DFT results

| compound | space group | system | theory | remark | result |
|---|---|---|---|---|---|
| tetragonal CoPtMnNi | P4mm | - | SCAN | doubtful: it includes the strain energy of another functional's geometry | formation enthalpy -0.2 eV atom⁻¹ |
| Ti3MoAl8 | Amm2 | +1.5% uniaxial strain along [100], other dimensions held | MACE-MPA-0 (machine-learned potential) | - | elastic strain energy 1.892 meV per atom; uniaxial stress (tension positive) 2.566 GPa |